Compound & Symmetry & System & Functional & Remark & Result \\
\hline
bare, unpassivated (10$\bar{1}$0) GaN & - & C atom (bonded to 3 H and Pt; C-Pt 2.04 Å; one of 2 alike) of intact adsorbed Pt(MeCp)Me3, coverage = 1.01/nm2 & PBEsol ΔSCF on r2SCAN+rVV10 geometries & its lab check passed, but had no case like this; partly dissociated, with a bond stretched by over 18%; at best metastable, as a reacted form is lower & C 1s binding energy (referenced to the vacuum level of the adsorbate-free surface, calibrated to one measured line) 288.99 eV \\
a-InGaZnO (In:Ga:Zn = 2:1:3) & - & O atom (bonded to 1 In and 3 Ga; to 1 In and 2 Ga without the defect; 3.89 Å from the defect) at an O vacancy (charge 0; the missing O was bonded to 2 In and 1 Zn; nearest metals Zn at 1.3 Å, In at 2.1 Å, In at 2.2 Å, Ga at 2.9 Å and Ga at 3.0 Å) & r²SCAN & not checked against measurements; a learned potential made the glass; with the core hole its sign may differ & O 1s binding energy shift without final-state effects, relative to the O average in the defect-free film 0.70 eV; initial-state O 1s core-level shift (CLS) from the same atom's binding energy in the pristine structure 0.23 eV \\
α-quartz SiO$_2$ & P3$_2$21 & Mg-Mg pair (Mg$_{Si}$–Mg$_{Si}$), charge -1, spin 1/2, about C1 symmetry, nucleus: Si with 4 O at 1.56 to 1.64 Å, 3.88 Å from the atom with the most spin & DD-PBE0 on HSE06 geometries & the isotropic part lacks core polarization & isotropic HFCC of ²⁹Si -1.78 MHz; ²⁹Si anisotropic hyperfine parameter b (with A∥ = a + 2b) -0.49 MHz \\
outdiffusion of fluorine at the IrSi(011) surface with Si termination & - & b < a < c, 1.3×10¹⁴ F atoms/cm², outward from the best site 2.15 to 4.3 Å down to the best site in the top 2.15 Å & BEEF-vdW + harmonic transition-state theory on rescaled rev-vdW-DF2 geometries and vibrations & not checked against measurements; a whole plane shifted sideways, so it may depend on the slab's size & decadic logarithm of the 200 °C rate coefficient in s⁻¹ 8.1; decadic logarithm of the 300 °C rate coefficient in s⁻¹ 8.9; decadic logarithm of the 400 °C rate coefficient in s⁻¹ 9.5 \\
AlP & F-43m & in shear on (111) along [-1-12], other stresses relaxed & r²SCAN & - & lowest vibrational frequency of a small supercell strained 21% in shear (rigid translations removed, imaginary shown as negative) 3.01 THz \\
a-InGaZnO (In:Ga:Zn = 3:2:1) & - & Zn atom (neighbours O at 1.97, 2.01, 2.06, 2.10 and 2.16 Å; nearest metal Ga at 3.01 Å), defect-free, melt-quenched sample 6 & r²SCAN & not checked against measurements; a learned potential made the glass & Zn 1s binding energy shift without final-state effects, relative to the Zn average in the defect-free film -0.09 eV \\
cubic Ni$_3$Si & Pm$\bar{3}$m & Sc diffusion by exchange with a vacancy, Sc substituting for Ni together with an Ni vacancy as the initial state, whose lowest-energy solute-vacancy complex places Sc on an Si site & PBEsol on r2SCAN geometries & not checked against measurements; the host rearranges differently round the pair and the lone vacancy & solute–vacancy binding energy (positive = attractive) 0.60 eV \\
a-In$_2$O$_3$ & - & O atom (bonded to 4 In at 2.16 to 2.36 Å), defect-free, melt-quenched sample 6 & r²SCAN & such values missed their lab check; a learned potential made the glass & electric quadrupole coupling constant C_Q of the O-17 nucleus -2.75 MHz; asymmetry η$_Q$ of the quadrupole coupling tensor 0.63 \\
structurally distorted (100)-oriented cubic TaN with a bare surface & - & C atom (bonded to 3 H and C) of intact adsorbed Pt(MeCp)Me3, coverage = 0.65/nm2 & r2SCAN ΔSCF on r2SCAN+rVV10 geometries & not checked against measurements; the thin slab distorts; the surface is metastable, as it has a lower form; partly dissociated, with a bond stretched by over 18%; the slab is probably too thin, so it may be 0.4 eV off & initial-state part of the C 1s shift (relative to C bonded to 3 H and C in gaseous Pt(MeCp)Me3, after adding the adsorbate-free surface's work function) -0.29 eV \\
Mo((CH3)3CN)2Cl2 adsorbed on Mo(110) precovered with 3.4 C2H5 per nm² & - & 1.75 nm² cell & RPBE//rev-vdW-DF2 & the same calculation in rev-vdW-DF2 missed its lab check on clean surfaces; it may split as it lands & E$_{ad}$ (negative = bound) -0.08 eV \\
monoclinic ZrO2 & P21/c & Sc on Zr's site next to Ti on Zr's site, charge 0, spin 1/2, about C1 symmetry, nucleus: Zr with 7 O at 2.06 to 2.26 Å, 2.26 Å from the atom with the most spin & PBEsol on HSE06 geometries & a lower, rearranged state exists; the isotropic part is numerically unsure by about 3 MHz; the isotropic part lacks core polarization & ⁹¹Zr Fermi contact term A$_{iso}$ 7.27 MHz \\
dimerized Si(100) (2×1) with a monolayer of Cl, one on each dimer atom & - & surface Si atom (bonded to Cl and 2 Si, and to F of the adsorbate; 1.9 Å below the adsorbate-free surface's top heavy atom; one of 2 alike) beside reacted SF4 (split into F2S (with no bond to the surface) and 2 × F (on Si)), coverage = 0.85/nm2 & r2SCAN+rVV10 & other products may be lower & r(Si-Cl) 2.03 angstrom; r(Si-Si) 2.33 angstrom; r(Si_surf–F_ads) 1.62 angstrom \\
gaseous MoBr2(CO)3 & - & name: dibromotricarbonylmolybdenum & G0W0@ωB97X-D3(BJ)//ωB97X-D3(BJ) & not checked against measurements; a ground state's spin is unsure & binding energy of the occupied level numbered 7 from the HOMO, degenerate sets counted once 11.7 eV; binding energy of the occupied level numbered 8 from the HOMO, degenerate sets counted once 12.3 eV; binding energy of the occupied level numbered 9 from the HOMO, degenerate sets counted once 15.4 eV; binding energy of the occupied level numbered 10 from the HOMO, degenerate sets counted once 15.8 eV; binding energy of the occupied level numbered 11 from the HOMO, degenerate sets counted once 16.4 eV; binding energy of the occupied level numbered 12 from the HOMO, degenerate sets counted once 17.1 eV \\
amorphous InGaZnO$_4$ cooled from the melt at 270 K/ps & - & O atom (neighbours Zn at 1.93 Å (which has 4 O), Zn at 1.99 Å (5 O), Zn at 2.03 Å (6 O), In at 2.09 Å (5 O)), pristine, quenched model 7, 1 eV broadening, energies calibrated against the measured ZnO peak & r2SCAN with a full core hole & not checked against measurements; a learned potential made the glass & σ$_{peak}$ (O K-edge absorption, 1st of 3 peaks) 1.10 Mb; X-ray absorption cross-section σ at the 2nd of 3 O K-edge peaks 0.81 Mb; absolute height of the 3rd of 3 oxygen K-edge absorption peaks 0.72 Mb \\
transition state 2 of the aqueous-phase Si(OSiH$_3$)(OH)$_2$-OSiH$_3$ + H$_3$PO$_4$ reaction (Si–O scission, cluster model of SiO$_2$) & - & 6 further explicit waters, etchant at 1 mol/L, associative path; at this point: H transfer & B3LYP-D4/C-PCM & - & Si–O(leaving group) distance 1.850 angstrom; absolute value of the imaginary frequency 347 cm⁻¹ \\
adsorbate-free Ta(110) & - & C atom (in C5H5Ru; bonded to H, 2 C and Ru; one of 5 alike) of the adsorbed product of the step RuCp2 → Ru(C5H5)* + C5H5*, coverage = 0.81/nm2 & r2SCAN on r2SCAN+rVV10 geometries & the product may have lower forms & Bader charge on C in the ground state -0.15 e; atoms-in-molecules (AIM) charge on C with the core vacancy present and its charge counted -1.25 e; increase in the adsorbate's Bader electron population with the core hole (an overestimate of the charge transfer) 0.79; spread of initial-state C 1s binding-energy shifts over like sites (maximum minus minimum) 0.09 eV \\
heterostructure of SiO$_2$ on 4H-SiC with (1$\bar{1}$00) substrate orientation & - & Si atom (bonded to 4 O at 1.58 to 1.81 Å; 3.9 Å from the defect's centre; 3.0 Å into the amorphous SiO2 from the interface) at an O vacancy (charge +1; spin moment 1 μB; 4.6 Å into the amorphous SiO2 from the interface) in a stack & HSE06 ΔSCF & atoms' shifts narrowly missed their lab check; one small model of the interface; the mean of any spin-split line; atoms move off their sites; the frozen core made Si's shifts 12% too large in test molecules; includes this model's interface dipole; not converged with the cell's size & Si 2p core-level shift (CLS) referenced to the average binding energy inside the 4H-SiC with the defect absent 3.56 eV \\
non-crystalline Ga-Zn oxide of metal composition Ga:Zn = 1:5 & - & O atom (bonded to 1 Ga and 3 Zn; 2.68 Å from the defect) at an O vacancy (charge 0; the missing O was bonded to 2 Ga and 1 Zn; nearest metals Ga at 1.5 Å, Ga at 1.5 Å, Zn at 2.1 Å, Zn at 3.0 Å and Zn at 3.4 Å) & r²SCAN & such values missed their lab check; a learned potential made the glass & electric quadrupole coupling constant C_Q of the O-17 nucleus 2.68 MHz; asymmetry η$_Q$ of the quadrupole coupling tensor 0.65 \\
reaction Ir(C2H4)2(Cp)* → Ir(C2H4)2* + (Cp)* on Ir(211) precovered with 7.7 O per nm² & - & periodic surface cell of 1.82 square nanometres & optB88-vdW//rev-vdW-DF2 & the same calculation in rev-vdW-DF2 missed its lab check on clean surfaces' barriers; the barrier may be too high, as the path starts above the reactants' lowest state; a lower path may have been missed; DFT didn't follow the whole path & forward barrier E$_a$,fwd, referenced to the adsorbed reactant 1.29 eV \\
Cr at the (11$\bar{2}$4)[1$\bar{1}$00] symmetric tilt grain boundary of hcp Ru & - & 0.65 nm² per solute atom & r²SCAN & this method missed its lab check & solute binding energy at the most stable site relative to a substitutional site in bulk Ru, negative if bound -0.32 eV \\
ZrB2 & P6/mmm & Ga on Zr's site, rich limits set by the pure elements or spontaneous vacancies, ignoring other compounds & RPBE on r2SCAN geometries & not checked against measurements; may not be converged with the cell's size & dissolution energy of Ga from bulk Ga (Zr-rich) 4.99 eV; dissolution energy of Ga from bulk Ga (B-rich) 2.01 eV \\
baddeleyite-type HfO$_2$ & - & vanadium-for-Hf substitution, charge -1, spin 1, about C1 symmetry, nucleus: O with 2 Hf at 2.02 to 2.08 Å and 1 V at 2.05 Å, 2.05 Å from the atom with the most spin & r2SCAN on HSE06 geometries & - & e²qQ/h for ¹⁷O -1.90 MHz; net unpaired spin inside the atomic Voronoi polyhedron 0.030 electrons \\
ZrHfO$_4$ & Pc & Cr-for-Hf substitution, total spin moment of 1 μB in the +1 charge state and 2 μB in the 0 charge state & HISS & the host also self-traps holes; such values missed their lab check & vertical excitation energy from the VBM to the defect level, initial charge state +1 2.63 eV \\
hexagonal BN & - & vacancy-Be pair (V$_{B}$–Be$_{B}$), at the measured lattice, charge -1, spin 1/2, about C1 symmetry, nucleus: N with 2 B at 1.39 to 1.41 Å, with the most spin & HSE06 & - & ¹⁴N isotropic hyperfine coupling constant 65.8 MHz; axial part b of the ¹⁴N hyperfine interaction (A∥ = a$_{iso}$ + 2b) 40.4 MHz; ¹⁴N NQCC 4.60 MHz; asymmetry of the EFG tensor 0.16; net unpaired spin inside the atomic Voronoi polyhedron 0.817 electrons; s-projected spin magnetization within the atom's PAW sphere 0.034 electrons \\
interstitial H in a non-crystalline In-Ga-Zn mixed oxide (In:Ga:Zn = 2:1:1 by moles of metal) & - & model 6 (171 atoms/cell) & HSE06 (relaxed in HSE06) + transition-state theory with r2SCAN prefactors & a learned potential made the glass; the activation energy is too high, to judge by measurements & log10 of the defect diffusivity in cm²/s, charge +1, 100 °C -17.0; log10 of the defect diffusivity in cm²/s, charge +1, 200 °C -13.7; log10 of the defect diffusivity in cm²/s, charge +1, 300 °C -11.7; log10 of the defect diffusivity in cm²/s, charge +1, 400 °C -10.2 \\
periclase (MgO) & - & H-Li pair (H$_{i}$–Li$_{Mg}$), charge -1, spin 1/2, about C3v symmetry, nucleus: Mg with 1 H at 1.97 Å and 6 O at 2.10 to 2.14 Å, 1.97 Å from the atom with the most spin, mean of 3 alike & r2SCAN on HSE06 geometries & this charge is never the stable one; the isotropic part lacks core polarization & ²⁵Mg Fermi contact term a$_{iso}$ 2.56 MHz; anisotropic ²⁵Mg hyperfine coupling constant b (A∥ = a + 2b) -0.56 MHz \\
adsorbate-free Rh(111) & - & Cl atom (in Cl4Ta; bonded to Ta, and to Rh of the surface; one of 3 alike) of the adsorbed product of the step TaCl5 → TaCl4* + Cl*, coverage = 1.01/nm2 & RPBE ΔSCF on r2SCAN+rVV10 geometries & its lab check passed, but had no case like this; the product may have lower forms & Cl 2p3/2 binding energy (referenced to the Fermi level, calibrated to one measured line) 198.62 eV \\
a-InGaZnO (In:Ga:Zn = 2:1:2) & - & O atom (of a hydroxyl; neighbours Zn at 2.03 Å (which has 4 O), In at 2.15 Å (6 O), In at 2.29 Å (6 O); H at 1.011 Å; 1.01 Å from the defect) at interstitial H (charge +1; as a hydroxyl; nearest metals In at 2.6 Å, Zn at 2.7 Å, In at 2.7 Å, Ga at 2.7 Å and In at 3.0 Å) & LAK on r2SCAN geometries & such values missed their lab check; a learned potential made the glass & electric quadrupole coupling constant C_Q of the O-17 nucleus -4.36 MHz; asymmetry η$_Q$ of the quadrupole coupling tensor 0.29 \\
Mo(C$_6$H$_6$)$_2$/MoSi$_2$(10$\bar{1}$1) (hexagonal phase, Si termination) & - & - & optB88-vdW//rev-vdW-DF2 & the same calculation in rev-vdW-DF2 missed its lab check on binding energies & Gibbs free energy change on adsorption (harmonic) at 200 °C and 10 Pa -0.05 eV; Gibbs free energy change on adsorption (harmonic) at 300 °C and 10 Pa 0.20 eV \\
(111) surface of copper, initially bare, with 6.1 oxygen atoms added per square nanometer & - & recoil ejection of CuO from the surface, CuO incl. shared ligands, outward surface-normal recoil of 7.654 eV (one trajectory), 9 Cu-Cu and 2 O-Cu surface bonds, Cu 1.13 Å below the top atom, 0.66 nm² cell, 0 K & r2SCAN molecular dynamics & - & F$_{restoring}$ on CuO at t = 13.5 fs 3.07 eV/Å; F$_{restoring}$ on CuO at t = 26.33 fs 3.28 eV/Å; F$_{restoring}$ on CuO at t = 42.09 fs 3.36 eV/Å; F$_{restoring}$ on CuO at t = 61.57 fs -2.84 eV/Å; F$_{restoring}$ on CuO at t = 80.65 fs 2.17 eV/Å; F$_{restoring}$ on CuO at t = 98.5 fs 2.78 eV/Å \\
hexagonal AlV$_2$C & P6$_3$/mmc & Nb diffusion by exchange with a vacancy, substitutional on the Al site, paired with V_Al & r²SCAN & not checked against measurements & solute–vacancy binding energy (positive = attractive) 0.00 eV \\
amorphous HfO$_2$/amorphous InGaZn$_4$O$_7$ heterostructure & - & O atom (bonded to 1 H at 1.01 Å, 1 Zn at 1.99 Å and 2 Hf at 2.13 to 2.66 Å; bonded to the added H; 0.4 Å into the amorphous HfO2 from the interface) at a Zn vacancy with added H (charge -1; 1.4 Å into the amorphous InGaZn4O7 from the interface) in a stack & HSE06 ΔSCF & atoms' shifts narrowly missed their lab check; one small model of the interface; includes a wider rearrangement of the stack; the passivant doesn't stay bonded at the defect & O 1s core-level shift (CLS) referenced to the same atom in the defect-free cell 1.35 eV \\